Within PBE, a K2PtF6(10-10) slab (space group P-3m1, No. 164) (20.4 Å thick) is found to have a theoretical min. direct gap of 2.459 eV.
Within rev-vdW-DF2, Pt2Si3 (space group P63/mmc, No. 194) (remark: doubtful: it includes the strain energy of another functional's geometry) is found to have a formation enthalpy of -0.49 eV/atom.
Within PBE, the (110) surface of Ti2ZnSi (space group Pmmm) (9.0 Å film) is found to have a workfunction of 4.48 eV.
a Zr4CN3(11-20) slab (space group R-3m, No. 166) (8.2 Å thick) was studied in AM05, where its workfunction equals 2.38 eV.
Within HSE06, Al3Sb2P (space group Cmc21, No. 36) is found to have a theoretical min. direct gap of 2.109 eV.
Within PW91, an α-BeO(11-20) slab (5.4 Å thick) (remark: doubtful: it includes the strain energy of another functional's geometry) is found to have a γ_surf of 1.39 J/m².
Mg2CdCl6 (space group P-31m, No. 162) was studied in vdW-DF-C09 (remark: doubtful), where its hole conductivity effective mass (directional harmonic mean) equals 1.808 m0.
Within r2SCAN, a Si(111) slab (film thickness: 6.3 Å, termination: H) is found to have an E_vac − E_CBM of 3.41 eV.
In experiments on GaS (P63/mmc), a = 3.586 Å (GaS type). β-GaS (space group P63/mmc) was studied in r2SCAN+D3(BJ), where its a equals 3.576 Å and its lattice parameter c equals 15.57 Å.
a Hf2CN(110) slab (space group P4/mmm, No. 123) (6.8 Å thick) was studied in PBE, where its N(E) within ~0.2 eV of E_F equals 0.234 states/eV per atom.
Ga substituting for Pb in 2H-PbI2 (space group P-3m1) (under -0.75% of biaxial strain in the (0001) plane, 1 in 9) was studied in PBE+D3(BJ), where its a equals 4.524 Å, its lattice parameter c equals 6.944 Å, its mean dopant–neighbour distance over the 6 closest atoms equals 3.016 Å and its volume change per atom equals -1.171 %.
In the lab, SiO2 (amorphous) shows an electron affinity of 0.9 eV (300 K, approximate). Within rVV10, the (110) face of stishovite (SiO2) (8.9 Å thick) is found to have an E_vac − E_CBM of 4.36 eV.